Formula; Symmetry; System; Method; Result
Ni2CoSi3; P4/mmm; -; PBEsol; electronic density of states near the Fermi level (within about 0.2 eV) 0.441 states/eV per atom
Ni3IrTi4; R-3m; (0001) plane strained biaxially by +0.8%; PBEsol; "electronic density of states near the Fermi level (within about 0.2 eV) 1.248 states/eV per atom; energy relative to the unstrained structure 1.463 meV/atom; average in-plane normal stress (+ tensile, − compressive) 2.083 GPa"
CoIr2Y2; Immm; at 15 GPa; BLYP; "electronic density of states near the Fermi level (within about 0.2 eV) 0.958 states/eV per atom; spin polarisation in the vicinity of the Fermi level -43.31 %; maximum site-projected spin moment 0.809 μ_B"
NbTaZr; P3m1; (0001) plane strained biaxially by -1.2%; PBEsol; "electronic density of states near the Fermi level (within about 0.2 eV) 1.333 states/eV per atom; avg. Fermi velocity vF 3.038 10⁵ m/s; energy relative to the unstrained structure 3.730 meV/atom; average in-plane normal stress (+ tensile, − compressive) -2.700 GPa"
Ni5Si; Cmmm; +0.8% biaxial strain in the (001) plane; PBEsol; "electronic density of states near the Fermi level (within about 0.2 eV) 1.182 states/eV per atom; spin polarisation in the vicinity of the Fermi level -22.33 %; maximum site-projected spin moment 0.156 μ_B; energy relative to the unstrained structure 0.858 meV/atom; average in-plane normal stress (+ tensile, − compressive) 1.870 GPa"
Ru3CoNi2Pt2; I4mm; -; r2SCAN; "electronic density of states near the Fermi level (within about 0.2 eV) 0.984 states/eV per atom; spin polarisation in the vicinity of the Fermi level -20.48 %; maximum site-projected spin moment 1.637 μ_B"
metallic rhodium (Rh); -; ε = +2.4% along [111], all other strain components zero; revTPSS; "electronic density of states near the Fermi level (within about 0.2 eV) 1.335 states/eV per atom; avg. Fermi velocity vF 5.946 10⁵ m/s; energy relative to the unstrained structure 13.63 meV/atom; uniaxial normal stress (compression negative) 12.88 GPa"
Al3Ti2Hf2; P6/mmm; +3% [1-100] uniaxial strain; WC; electronic density of states near the Fermi level (within about 0.2 eV) 0.516 states/eV per atom